A neutral Te vacancy (next to 3 Bi and 3 Sb) in a sheet of BiSbTe3 (20-atom supercell, elemental reference states) was studied in GGA-PBEsol, where its formation energy equals 1.8 eV.
Cs3TaO4 in I-42m was studied in MACE-MPA-0 (machine-learned potential), where its shear modulus (VRH average) equals 6.32 GPa, its Young's modulus E in the Hill approximation equals 17.48 GPa, its elastic tensor component C11 equals 31.66 GPa, its elastic tensor component C12 equals 19.13 GPa, its elastic tensor component C13 equals 22.51 GPa and its elastic tensor component C33 equals 36.37 GPa.
Ta2AgF12 in P-1 was studied in DFT-LDA, where its E_f equals -3.1 eV/atom.
Within WC, the (1 1 0) surface plane of CrMn2Si in P4/mmm (7.9 Å thick film) (remark: doubtful) is found to have a density of states within about 0.2 eV of the Fermi energy of 0.869 states/eV per atom, a spin polarization near the Fermi level of -56.32 % and a max. atomic spin moment ms of 1.752 μ_B.